DFT results

optB88-vdW//r²SCAN+rVV10 run on amorphous SiO2 with 4.1 OH per nm², reaction O-H* + MoO2Cl2 → O-MoO2Cl* + HCl at a full inhibitor layer of 1,3-dimethylimidazol-2-ylidene (bound by IMe + H* → C5H9N2*; 0.7 per nm²), 1.45 nm² cell (remark: not checked against measurements; includes a rearrangement of the surface; one patch of a glass that a learned potential made; the slab has a lower form) finished: overall energy change of reaction from isolated reactants to isolated products = -0.10 eV
DFT-r2SCAN run on amorphous In-Zn oxide (In:Zn = 1:1), 11 O atoms (those within 4 Å of the defect) at interstitial H (charge -1; as H on metal; nearest metals Zn at 1.7 Å, In at 1.8 Å, Zn at 2.5 Å, In at 2.8 Å and Zn at 3.3 Å) (remark: not checked against measurements; a learned potential made the glass; usually not the lowest form at this charge; without the cell's charged background, about 0.2 eV higher per unit of positive charge) finished: mean initial-state ΔE_B(O 1s) relative to the same atoms with no defect = -0.14 eV
transition-state theory on r²SCAN+rVV10 run on a-HfO2 (6.7 OH/nm²) after dissociative adsorption of MoCl5 into MoCl4* and Cl*, reaction MoCl4* + H2 → MoHCl3* + HCl, surface cell area 1.19 nm², p = 10 Pa (remark: not checked against measurements; one patch of a glass that a learned potential made) finished: log10 of the desorption rate constant of the gaseous product in s⁻¹ at 250 °C = 10.9, log10 of the reaction probability at 250 °C = -13.5
r²SCAN-D4//ωB97X-D3(BJ) run on P(OH)2 + OH dissociation channel of the isolated P(OH)3 molecule (remark: not checked against measurements) finished: ΔE_diss(0 K) = 4.31 eV
CCSD(T)//ωB97X-D3(BJ) run on the gas-phase dissociative electron attachment e⁻ + BH3(thf) → BH2(thf)⁻ (as loosely held pieces) + H, thf: tetrahydrofuran (remark: not checked against measurements; a ground state's spin is unsure) finished: E_th (thermochemical, 0 K) = 4.78 eV
scalar-relativistic r²SCAN run on an isolated pair of neutral Ru and Tl atoms, lowest electronic state found, classical scattering by the repulsive part of the potential, by centre-of-mass energy (remark: not checked against measurements) finished: σ_MT(E = 100 eV) = 5.60 Å², σ_MT(E = 300 eV) = 3.63 Å², σ_MT(E = 1000 eV) = 2.09 Å², σ_MT(E = 3000 eV) = 1.18 Å²
DFT-PBEsol run on polar orthorhombic (Pca21) ZrO2 with Y on 6.25% of the cation sites, Gd on 6.25% of the cation sites and compensating vacancies on 3.12% of the O sites, stress-free, one quasi-random Zr28Y2Gd2O62 cell, single domain, axis 1 the long one and 3 along the polarization as counted from fluorite (remark: not checked against measurements; a more distorted form of the stress-free polar phase is lower) finished: second-order elastic constant C44 = 66 GPa, second-order elastic constant C55 = 64 GPa, second-order elastic constant C66 = 94 GPa
DFT-HSE06 run on rhombohedral Sb2Te3 (space group R-3m, no. 166), Mg_i, atoms exchanged with reservoirs of the pure elements (remark: an unsure finite-size correction; a lower state may be missing; not checked against measurements) finished: formation energy (E_F = E_g/2) = -0.56 eV, stable charge state q at midgap E_F = 2 e, defect formation energy of the +2 charge state for E_F at the valence band edge = -0.99 eV
r²SCAN-D4//ωB97X-D3(BJ) run on oxidative addition reaction RhCl(CO) + CH3CH2I → Rh(C2H5)ClI(CO) in the gas phase (remark: the same calculation in ωB97M-V missed its lab check on activation energies; backside and radical paths weren't searched) finished: activation enthalpy at 298 K relative to the separated reactants on the singlet surface = -71.6 kJ mol⁻¹
DFT-HSE06 run on interstitial Te inside the layer in free-standing monolayer 2H-WTe2 (remark: the same atoms are lower as another defect; such values missed their lab check) finished: trap level E_t − E_v (0/+) = 0.44 eV, trap depth E_c − E_t (0/+) = 1.09 eV, Fermi-level position of the +1/0 charge-state transition, with the vacuum level as zero = -4.56 eV, trap level E_t − E_v (-/0) = 1.38 eV, trap depth E_c − E_t (-/0) = 0.15 eV, Fermi-level position of the 0/-1 charge-state transition, with the vacuum level as zero = -3.62 eV
r²SCAN+rVV10 run on free-standing (110)-cut membrane of rutile-structured TiO2 (P42/mnm) comprising 8 cationic layers, without adsorbed species (remark: this method missed its lab check) finished: expansion (+) or contraction (−) of the 1–2 cation layer spacing relative to bulk (numbering starts at the outermost layer, both faces averaged) = 0.4 %, expansion (+) or contraction (−) of the 2–3 cation layer spacing relative to bulk (numbering starts at the outermost layer, both faces averaged) = 2.4 %, expansion (+) or contraction (−) of the 3–4 cation layer spacing relative to bulk (numbering starts at the outermost layer, both faces averaged) = -0.3 %, expansion (+) or contraction (−) of the 4–5 cation layer spacing relative to bulk (numbering starts at the outermost layer, both faces averaged) = 1.6 %
r²SCAN with a full core hole run on amorphous In-Zn mixed oxide with a molar In-to-Zn ratio of 1:3, O atom (of a hydroxyl; neighbours Zn at 2.02 Å (which has 4 O), In at 2.23 Å (6 O), In at 2.50 Å (6 O); H at 0.993 Å; 0.99 Å from the defect) at interstitial H (charge +1; as a hydroxyl; nearest metals Zn at 2.1 Å, Zn at 2.4 Å, In at 2.6 Å, In at 2.7 Å and Zn at 2.7 Å), broadening = 1 eV, energy calibrated to expt. ZnO peak (remark: not checked against measurements; a learned potential made the glass; includes a lasting rearrangement of the glass) finished: absolute height of the 1st of 4 peaks in the oxygen K-edge absorption spectrum = 0.78 Mb, σ_abs at O K-edge peak 2 of 4 = 0.99 Mb, σ_abs at the 3rd of 4 O K-edge peaks = 1.09 Mb, O K-edge XAS intensity at the top of peak 4 of 4 (as a cross section) = 0.53 Mb
DFT-r2SCAN run on amorphous InGaZnO4 with a low mass density of 5.53 g cm⁻³, O atom (bonded to 2 In and 2 Zn; 3.33 Å from the defect) at an O vacancy holding two H (charge +2; as one H on metal and a hydroxyl; the missing O was bonded to 1 In, 1 Ga and 1 Zn; nearest metals Zn at 1.9 Å, In at 2.1 Å, Ga at 2.7 Å, Zn at 3.4 Å and Zn at 3.4 Å) (remark: not checked against measurements; a learned potential made the glass; without the cell's charged background, about 0.2 eV higher per unit of positive charge; with the core hole its sign may differ) finished: initial-state oxygen 1s core-electron binding energy minus its mean value in the film without defects = 0.22 eV, initial-state contribution to the O 1s binding energy shift, referenced to the same atom with no defect present = 0.37 eV
optB88-vdW//rev-vdW-DF2 run on HCN on Si-terminated NbSi2(10-12) (remark: the same calculation in rev-vdW-DF2 missed its lab check on binding energies) finished: free energy of adsorption with harmonic vibrational contributions at 200 °C and 10 Pa = -0.81 eV, free energy of adsorption with harmonic vibrational contributions at 300 °C and 10 Pa = -0.55 eV, free energy of adsorption with harmonic vibrational contributions at 400 °C and 10 Pa = -0.28 eV
RPBE//r²SCAN+rVV10 run on AlN(10-10) with Al-NH2 and N-H surface groups, one on each top Al and N atom, reaction N-H* + AlCl3 → N-AlCl2* + HCl (first ligand exchange), 0.93 nm² simulation cell (remark: not checked against measurements) finished: binding energy before reaction (negative if bound) = -0.85 eV, reaction energy after desorption of the gaseous product, relative to the separated reactants = -0.35 eV, energy of the separated products relative to the separated reactants, at the best site found = -0.44 eV, energy of the adsorbed products relative to the separated reactants, before desorption = -0.92 eV, E_des (product) = 0.57 eV
RPBE-D3//r²SCAN+rVV10 run on H2S on a GaAs(110) slab terminated by one OH per top Ga atom and one H per top As atom, not dissociated, surface concentration 0.74E14 cm-2 (remark: not checked against measurements; the surface is metastable, as it has a lower form; at best metastable, as a reacted form is lower in r2SCAN+rVV10) finished: ΔE_ads (negative means binding) = -0.40 eV